Calculated properties

Within PBEsol, SrCa3Hf4Sb8 [No. 166] (at 2 GPa) is found to have an average volume per atom of 26.6 Å³ per atom.
Within PBEsol, Sc3RuIr2Al3 [P-62m] (-1.2% uniaxial strain along [0001]) is found to have an average volume per atom of 16.3 Å³ per atom.
Pb4CdS2Te3 [No. 8] was studied in PBEsol, where its average volume per atom equals 29.1 Å³ per atom.
K2PbTa2O7 [I4/mmm] was studied in LDA, where its average volume per atom equals 13.9 Å³ per atom.